Calculated properties

r2SCAN gives a regular Si-Si bond with added H near the interface of Si4O5N2 on Si(001) (z = 1.0 Å into Si, with z = 0 at interface 1) (remark: one site in one model; the passivant doesn't stay bonded at the defect; not checked against measurements) a passivation energy relative to H₂ molecules (negative if exothermic) with the Fermi level at Si midgap of 0.45 eV.
r2SCAN gives O-deficient site (V_O) with 2 H added, close to the a-Al₂O₃/a-InGaZnO₄ interface (6.4 Å from interface 1 on the amorphous InGaZnO₄ side) (remark: one site in one model; the defect moves or rebonds away from this site; a lower structure may be missing; the passivant doesn't stay bonded at the defect; its depth differs with its charge; not checked against measurements) an energy change on passivation, atoms exchanged with H₂ molecules, Fermi level at midgap of amorphous InGaZnO₄ (negative if exothermic) of -2.04 eV.
HISS gives an O vacancy with added H near the interface of La-doped HfO2/SiO2 on Si(001) (0.2 Å into the amorphous HfO2 from interface 2, the first interface of SiO2 with HfO2) (remark: one site in one model; includes a wider rearrangement of the stack; a lower structure may be missing; the passivant doesn't stay bonded at the defect; its depth differs with its charge; not checked against measurements) a passivation energy relative to H₂ molecules (negative if exothermic) with the Fermi level at Si midgap of 0.44 eV.
r2SCAN predicts that an O vacancy with added 2 H near the interface of amorphous Al2O3 on bixbyite In2O3(001) (7.3 Å into the bixbyite In2O3 from interface 1) (remark: one site in one model; the passivant doesn't stay bonded at the defect; an unsure charge correction; not checked against measurements) has an energy of the passivation reaction (products minus reactants), with the atomic chemical potential set by H₂ molecules and E_F at the centre of the gap of bixbyite In₂O₃ of -1.63 eV.
HSE06 gives Mg replacing Ga, plus added H, near the interface of an amorphous Al₂O₃ layer on amorphous InGa₃Zn₂O₈ (2.3 Å from interface 1 on the amorphous InGa₃Zn₂O₈ side) (remark: one site in one model; not checked against measurements) an energy change on passivation, atoms exchanged with H₂ molecules, Fermi level at midgap of amorphous InGa₃Zn₂O₈ (negative if exothermic) of -2.34 eV.
r2SCAN gives a complex of added hydrogen and a trivalent silicon center (back-bonded to three C) near the interface in SiO₂-covered polar-face 4H-SiC (4H-SiC(0001) Si-face/SiO₂, interface no. 1, 0.8 Å on the semiconductor side) (remark: one site in one model; a lower structure may be missing; the same calculation in HSE06 missed its lab check) a ΔE_pass (molecular H₂ reference, E_F at 4H-SiC midgap, negative if exothermic) of -1.31 eV.
HISS predicts that missing O atom with H added, near the boundary of amorphous HfO₂ on amorphous InGa₃Zn₂O₈ (2.5 Å from interface 1 on the amorphous InGa₃Zn₂O₈ side) (remark: one site in one model; includes a wider rearrangement of the stack; a lower structure may be missing; the passivant doesn't stay bonded at the defect; not checked against measurements) has an energy change on passivation, atoms exchanged with H₂ molecules, Fermi level at midgap of amorphous InGa₃Zn₂O₈ (negative if exothermic) of -2.63 eV.
HSE06 predicts that Si_Ga with an additional H near the a-SiO₂/a-InGaZnO₄ interface, model 2 (4.2 Å from interface 1 on the amorphous InGaZnO₄ side) (remark: one site in one model; not checked against measurements) has an energy change on passivation, atoms exchanged with H₂ molecules, Fermi level at midgap of amorphous InGaZnO₄ (negative if exothermic) of -1.45 eV.
r2SCAN predicts that an O vacancy with added 2 H near the interface of amorphous HfO2 on amorphous In2O3 (2.0 Å into the amorphous HfO2 from interface 1) (remark: one site in one model; a lower structure may be missing; the passivant doesn't stay bonded at the defect; not checked against measurements) has an energy change on passivation, atoms exchanged with H₂ molecules, Fermi level at midgap of amorphous In₂O₃ (negative if exothermic) of -3.79 eV.
HISS gives N replacing O, plus added H, near the interface of an amorphous HfO₂ layer on amorphous In₃GaZn₂O₈ (6.4 Å from interface 1 on the amorphous In₃GaZn₂O₈ side) (remark: one site in one model; includes a wider rearrangement of the stack; the passivant doesn't stay bonded at the defect; not checked against measurements) an energy change on passivation, atoms exchanged with H₂ molecules, Fermi level at midgap of amorphous In₃GaZn₂O₈ (negative if exothermic) of -2.17 eV.
r2SCAN gives an O vacancy with added H near the interface of amorphous Al2O3 on amorphous In3GaZn2O8 (0.4 Å into the amorphous In3GaZn2O8 from interface 1) (remark: one site in one model; a lower structure may be missing; the passivant doesn't stay bonded at the defect; its depth differs with its charge; not checked against measurements) an energy change on passivation, atoms exchanged with H₂ molecules, Fermi level at midgap of amorphous In₃GaZn₂O₈ (negative if exothermic) of -1.14 eV.
HSE06 predicts that a regular Si-Si bond with added H near the interface of SiO2 on Si(001) (0.2 Å from interface 2 on the amorphous SiO₂ side) (remark: one site in one model; the passivant doesn't stay bonded at the defect; the defect moves or rebonds away from this site; not checked against measurements) has a passivation energy relative to H₂ molecules (negative if exothermic) with the Fermi level at Si midgap of 0.90 eV.